Compound; Symmetry; Case; Functional; Remark; Result
Co-Ag-Cu compound CoAgCu; P3m1, trigonal; substitutional Ru impurity at the Co site, site fraction 1/9; DFT (PBEsol); not the ground state; "lattice parameter along the a axis 2.642 angstrom; cell parameter along the c axis 6.504 angstrom; doped-site bond distance d_avg, averaged over the 12 nearest neighbours 2.649 angstrom; per-atom volume change ΔV/V0 0.854 %"
GaNiS2Br2; -; two-dimensional structure; r2SCAN meta-GGA; -; "lattice parameter along the a axis 3.448 angstrom; unit cell dimension b 4.899 angstrom; mean nearest-neighbor separation 2.366 angstrom; thickness between the outermost atoms 5.391 angstrom; average distance between Br and its 2 nearest neighbours 2.478 angstrom"
Ti2PBr; P-6m2; S substituting for Br, 25% S; DFT (PBE); -; "lattice parameter along the a axis 3.350 angstrom; cell parameter along the c axis 6.791 angstrom; doped-site bond distance d_avg, averaged over the 6 nearest neighbours 2.607 angstrom; per-atom volume change ΔV/V0 -3.059 %"
Al-Cu compound AlCu; P4/mmm, tetragonal; substitutional Fe impurity at the Cu site, +1.5% biaxial strain in the (001) plane, 1/16 doping; DFT (PBEsol); -; "lattice parameter along the a axis 2.860 angstrom; cell parameter along the c axis 3.111 angstrom; doped-site bond distance d_avg, averaged over the 14 nearest neighbours 2.684 angstrom; per-atom volume change ΔV/V0 -1.849 %"
digallium pentatelluride; I4/m, tetragonal; substitutional Ge impurity at the Ga site, site fraction 1/8; r2SCAN meta-GGA; -; "lattice parameter along the a axis 8.134 angstrom; cell parameter along the c axis 6.941 angstrom; doped-site bond distance d_avg, averaged over the 4 nearest neighbours 2.748 angstrom; per-atom volume change ΔV/V0 -0.105 %"
antimony tritelluride; -; two-dimensional structure, biaxially strained in-plane by -0.5%; DFT-LDA; -; "lattice parameter along the a axis 4.189 angstrom; thickness between the outermost atoms 7.357 angstrom"
Mg2Pt3O8 (magnesium platinum oxide); R-3m, rhombohedral; substitutional Bi impurity at the Mg site, site fraction 1/4; DFT (PBEsol); -; "lattice parameter along the a axis 6.132 angstrom; cell parameter along the c axis 14.78 angstrom; doped-site bond distance d_avg, averaged over the 6 nearest neighbours 2.341 angstrom; per-atom volume change ΔV/V0 5.343 %"
Zr2Si3Ge; C2; -; DFT (PBE); -; "lattice parameter along the a axis 5.155 angstrom; unit cell dimension b 8.763 angstrom; cell parameter along the c axis 5.213 angstrom; D_calc 5.504 g cm⁻³; mean nearest-neighbor separation 2.686 angstrom; conventional unit cell angle β 119.6 degrees"
CuZn2GaSe4 (copper zinc gallium selenide); R3m, rhombohedral; substitutional Al impurity at the Zn site (site 1 of 2), ε_biaxial = +1%, strain plane (0001) in the ordered-cell basis, Al doping level 12.5%; DFT (PBEsol); -; "lattice parameter along the a axis 4.031 angstrom; cell parameter along the c axis 38.78 angstrom; doped-site bond distance d_avg, averaged over the 4 nearest neighbours 2.441 angstrom; per-atom volume change ΔV/V0 0.655 %"
BiMg2Sb3O12; Cmm2, orthorhombic; -; r2SCAN meta-GGA; -; "lattice parameter along the a axis 6.646 angstrom; unit cell dimension b 6.674 angstrom; cell parameter along the c axis 9.397 angstrom"
Pt2GeSi; Pmc2_1, orthorhombic; -; DFT (PBEsol); -; "lattice parameter along the a axis 3.658 angstrom; unit cell dimension b 6.012 angstrom; cell parameter along the c axis 5.659 angstrom; D_calc 13.10 g cm⁻³; mean nearest-neighbor separation 2.435 angstrom; shortest interatomic distance 2.396 angstrom"
W2MoCrN4 (tungsten molybdenum chromium nitride); P-3m1, trigonal; -; r2SCAN meta-GGA; doubtful; "lattice parameter along the a axis 2.834 angstrom; cell parameter along the c axis 11.09 angstrom"